PBEsol+DMFT run on Cu1 Ge2 Mn1 Y1 in I4̄m2, No. 119, ε_[110] = -0.75%, uniaxial finished: largest local d moment surviving at long times in the paramagnet = 3.103 Bohr magnetons, maximum short-time (τ = 0) d-shell moment = 3.336 Bohr magnetons
PBEsol+DMFT run on hcp Co in P6₃/mmc, No. 194, [11̄00]–[0001] shear strain: +1.5% finished: largest local d moment surviving at long times in the paramagnet = 0.634 Bohr magnetons, maximum short-time (τ = 0) d-shell moment = 1.582 Bohr magnetons, ratio of the quasiparticle effective mass to the band mass = 1.989
PBEsol+DMFT run on CoTe5 in P2/m, at 3 GPa finished: largest local d moment surviving at long times in the paramagnet = 0.307 Bohr magnetons, maximum short-time (τ = 0) d-shell moment = 1.345 Bohr magnetons, ratio of the quasiparticle effective mass to the band mass = 1.252
PBEsol+DMFT run on Al3 Co2 Ru1 in P4/mmm, No. 123 finished: largest local d moment surviving at long times in the paramagnet = 0.116 Bohr magnetons, maximum short-time (τ = 0) d-shell moment = 1.358 Bohr magnetons, ratio of the quasiparticle effective mass to the band mass = 1.297
PBEsol+DMFT run on CaFe2I6 in C2/m finished: largest local d moment surviving at long times in the paramagnet = 3.886 Bohr magnetons, maximum short-time (τ = 0) d-shell moment = 3.901 Bohr magnetons
PBEsol+DMFT run on Mn1 W3 in Cmmm, No. 65 finished: largest local d moment surviving at long times in the paramagnet = 1.970 Bohr magnetons, maximum short-time (τ = 0) d-shell moment = 2.710 Bohr magnetons
PBEsol+DMFT run on Ir1 O6 Ru1 Sr1 in P312, No. 149 finished: largest local d moment surviving at long times in the paramagnet = 0.716 Bohr magnetons, maximum short-time (τ = 0) d-shell moment = 1.740 Bohr magnetons, ratio of the quasiparticle effective mass to the band mass = 1.583
PBEsol+DMFT run on WC-type VN in P6̄m2, No. 187 finished: largest local d moment surviving at long times in the paramagnet = 0.057 Bohr magnetons, maximum short-time (τ = 0) d-shell moment = 1.665 Bohr magnetons, ratio of the quasiparticle effective mass to the band mass = 1.236